Computed values

compound & system & method & remark & core-level Hf 4f7/2 binding energy (from the vacuum level of the adsorbate-free surface, calibrated to one measured line) [eV] \\
\hline
hydroxylated monoclinic HfO2(-111), with 2.3 terminal OH and 2.3 bridging OH per nm² & surface Hf atom (bonded to 6 O, and to O of the adsorbate; 1.6 Å below the adsorbate-free surface's top heavy atom) beside the adsorbed product of the step (O)2HfCl2* + H2O → (O)2HfCl(OH)* + HCl (earlier: HfCl4 binds at O-H and loses Cl as HCl, then the grafted group loses Cl as HCl to another O-H), coverage 0.76 per nm² & r2SCAN ΔSCF on r2SCAN+rVV10 geometries & its lab check passed, but had no case like this; its calibration, in a metal, may not carry over; the product may have lower forms; less sure for a transition metal in a compound & 21.64 \\